compound	theory	remark	result
a single In adatom at a B step (with a triangular microfacet) of Ag(111)	transition-state theory on RPBE with r2SCAN+rVV10's prefactor	the same calculation in r2SCAN+rVV10 missed its lab check on barriers	k_edge per path for hopping along the step foot (T = 25 °C) 3.2e+09 s⁻¹; k_edge per path for hopping along the step foot (T = 100 °C) 1.1e+10 s⁻¹; k_edge per path for hopping along the step foot (T = 250 °C) 4.5e+10 s⁻¹
single molybdenum adatom at an A-type step, with its square microfacet, on Pd(111)	transition-state theory on RPBE with PBEsol's prefactor	the same calculation in r2SCAN+rVV10 missed its lab check on barriers; the adatom is metastable, as it's lower once it enters or rearranges the surface; functionals disagree on its spin; the slab's magnetism may be an artefact	k_edge per path for hopping along the step foot (T = 25 °C) 0.16 s⁻¹; k_edge per path for hopping along the step foot (T = 100 °C) 78 s⁻¹; k_edge per path for hopping along the step foot (T = 250 °C) 94000 s⁻¹; k_edge per path for hopping along the step foot (T = 400 °C) 4.8e+06 s⁻¹
single magnesium adatom at an A-type step, with its square microfacet, on Rh(111)	transition-state theory on r2SCAN+rVV10 with PBEsol's prefactor	this method missed its lab check on barriers; the slab's magnetism may be an artefact	k_edge per path for hopping along the step foot (T = 25 °C) 3.4e+07 s⁻¹; k_edge per path for hopping along the step foot (T = 100 °C) 3.6e+08 s⁻¹; k_edge per path for hopping along the step foot (T = 250 °C) 5.5e+09 s⁻¹; k_edge per path for hopping along the step foot (T = 400 °C) 2.5e+10 s⁻¹
a single Hf adatom at a B step (with a triangular microfacet) of Ru(0001)	transition-state theory on PBEsol	the same calculation in r2SCAN+rVV10 missed its lab check on barriers; the search for paths was incomplete; a saddle lies slightly off the traced path	k_edge per path for hopping along the step foot (T = 25 °C) 420000 s⁻¹; k_edge per path for hopping along the step foot (T = 100 °C) 8.7e+06 s⁻¹; k_edge per path for hopping along the step foot (T = 250 °C) 2.7e+08 s⁻¹; k_edge per path for hopping along the step foot (T = 400 °C) 1.9e+09 s⁻¹
single tantalum adatom at an A-type step, with its square microfacet, on Cu(111)	transition-state theory on RPBE with r2SCAN+rVV10's prefactor	the same calculation in r2SCAN+rVV10 missed its lab check on barriers; the adatom is metastable, as it's lower once it enters or rearranges the surface; functionals disagree on its spin	k_edge per path for hopping along the step foot (T = 25 °C) 6.5e+06 s⁻¹; k_edge per path for hopping along the step foot (T = 100 °C) 8.4e+07 s⁻¹; k_edge per path for hopping along the step foot (T = 250 °C) 1.6e+09 s⁻¹; k_edge per path for hopping along the step foot (T = 400 °C) 7.8e+09 s⁻¹
Al/Al(111), single adatom at a B-type step with alternating Al and W edge atoms	transition-state theory on r2SCAN+rVV10	this method missed its lab check on barriers; the added element's arrangement is assumed	k_edge per path for hopping along the step foot (T = 25 °C) 0.00014 s⁻¹; k_edge per path for hopping along the step foot (T = 100 °C) 0.28 s⁻¹; k_edge per path for hopping along the step foot (T = 250 °C) 1700 s⁻¹; k_edge per path for hopping along the step foot (T = 400 °C) 210000 s⁻¹